According to Boltzmann equation in r2SCAN+rVV10, with Ba's mass set to 87.6, BaBe8As2P4 in Immm (temperature: 300, mass of: Ba, mass: 87.6) has a mean relative phonon linewidth at 300 K (BTE, r2SCAN, one element's mass changed) of 1.25 %, a relative coherence contribution to the lattice thermal conductivity at 300 K (BTE, r2SCAN, one element's mass changed) of 2.89 %, a relative weight of four-phonon processes in the scattering of heat-conducting phonons at 300 K after changing the mass of one atomic species (r2SCAN Boltzmann transport) of 8.2 % and a phonon MFP at 50% κ<sub>L</sub> accumulation at 300 K from the r2SCAN BTE with the atomic mass of one element modified of 17.2 nm.
According to Boltzmann equation in r2SCAN, with Gd's mass set to 91.2, GdZr<sub>2</sub>Ni<sub>2</sub>RuSb<sub>3</sub> in P3m1, no. 156 (temperature: 300, mass of: Gd, mass: 91.2) has a mean relative phonon linewidth at 300 K (BTE, r2SCAN, one element's mass changed) of 0.60 %, a relative coherence contribution to the lattice thermal conductivity at 300 K (BTE, r2SCAN, one element's mass changed) of 2.03 %, a relative weight of four-phonon processes in the scattering of heat-conducting phonons at 300 K after changing the mass of one atomic species (r2SCAN Boltzmann transport) of 6.6 % and a phonon MFP at 50% κ<sub>L</sub> accumulation at 300 K from the r2SCAN BTE with the atomic mass of one element modified of 30.0 nm.
According to Boltzmann equation in r2SCAN, with S's mass set to 40, Zn<sub>3</sub>CoS<sub>4</sub> in I-42m, no. 121 (temperature: 300, mass of: S, mass: 40.0) has a mean relative phonon linewidth at 300 K (BTE, r2SCAN, one element's mass changed) of 1.57 %, a relative coherence contribution to the lattice thermal conductivity at 300 K (BTE, r2SCAN, one element's mass changed) of 0.56 %, a relative weight of four-phonon processes in the scattering of heat-conducting phonons at 300 K after changing the mass of one atomic species (r2SCAN Boltzmann transport) of 18.9 % and a phonon MFP at 50% κ<sub>L</sub> accumulation at 300 K from the r2SCAN BTE with the atomic mass of one element modified of 486.5 nm.
According to Boltzmann equation in r2SCAN, with Si's mass set to 9, V<sub>2</sub>CrMnSi in R3m, no. 160 (temperature: 300, mass of: Si, mass: 9.0) has a mean relative phonon linewidth at 300 K (BTE, r2SCAN, one element's mass changed) of 0.10 %, a relative coherence contribution to the lattice thermal conductivity at 300 K (BTE, r2SCAN, one element's mass changed) of 0.00 %, a relative weight of four-phonon processes in the scattering of heat-conducting phonons at 300 K after changing the mass of one atomic species (r2SCAN Boltzmann transport) of 9.0 % and a phonon MFP at 50% κ<sub>L</sub> accumulation at 300 K from the r2SCAN BTE with the atomic mass of one element modified of 210.8 nm.
At the Boltzmann equation in r2SCAN, with Co's mass set to 27 level, MgCo<sub>2</sub>O<sub>4</sub> in P4<sub>1</sub>22, no. 91 (temperature: 300, mass of: Co, mass: 27.0) shows a mean relative phonon linewidth at 300 K (BTE, r2SCAN, one element's mass changed) of 0.50 %, a relative coherence contribution to the lattice thermal conductivity at 300 K (BTE, r2SCAN, one element's mass changed) of 1.92 %, a relative weight of four-phonon processes in the scattering of heat-conducting phonons at 300 K after changing the mass of one atomic species (r2SCAN Boltzmann transport) of 3.3 % and a phonon MFP at 50% κ<sub>L</sub> accumulation at 300 K from the r2SCAN BTE with the atomic mass of one element modified of 112.1 nm.
According to Boltzmann equation in r2SCAN+rVV10, with In's mass set to 69.7, CsHgInSe<sub>3</sub> in C2/c, no. 15 (temperature: 300, mass of: In, mass: 69.7) has a mean relative phonon linewidth at 300 K (BTE, r2SCAN, one element's mass changed) of 9.80 %.
According to Boltzmann equation in r2SCAN+rVV10, with Rb's mass set to 132.9, CsRbAgTaTe<sub>4</sub> in P-1, no. 2 (temperature: 300, mass of: Rb, mass: 132.9) has a mean relative phonon linewidth at 300 K (BTE, r2SCAN, one element's mass changed) of 9.43 %.
At the Boltzmann equation in r2SCAN, with Au's mass set to 108 level, AuAlTe<sub>2</sub> in Pna2<sub>1</sub>, no. 33 (temperature: 300, mass of: Au, mass: 108.0) shows a mean relative phonon linewidth at 300 K (BTE, r2SCAN, one element's mass changed) of 23.14 %.